{"compound": "CsNbS3", "space_group": "Pm-3m, no. 221", "method": "r²SCAN", "cell volume per atom [Å3/atom]": 24}
{"compound": "TiTaSi4", "space_group": "Pmma", "method": "LDA", "cell volume per atom [Å3/atom]": 14}
{"compound": "TaNbO5", "space_group": "Pm, no. 6", "system": "-1.2% biaxial strain in the (001) plane", "method": "PET-OMAD-S (machine-learned potential)", "cell volume per atom [Å3/atom]": 14}
{"compound": "TiNbCrN3", "space_group": "P-3m1, no. 164", "system": "P-3m1 order with 0% unlike pairs", "method": "PET-OMat-S (machine-learned potential)", "cell volume per atom [Å3/atom]": 10}
{"compound": "ordered Si0.25Ge1.75Mo", "space_group": "Pm, no. 6", "system": "+1% biaxial strain in the (001) plane", "method": "PET-OMAD-S (machine-learned potential)", "cell volume per atom [Å3/atom]": 15}
{"compound": "Zn2SnGeO6", "space_group": "R3, no. 146", "method": "LDA", "cell volume per atom [Å3/atom]": 10}
{"compound": "ZrTi3Ge4Si4", "space_group": "C2, no. 5", "method": "PET-MAD-S 1.6 (machine-learned potential)", "cell volume per atom [Å3/atom]": 16}
{"compound": "ordered Cd0.5Zn0.5Te", "space_group": "P3m1, no. 156", "system": "+0.8% uniaxial strain along [1-100]", "method": "SevenNet-l3i5 (machine-learned potential)", "cell volume per atom [Å3/atom]": 33}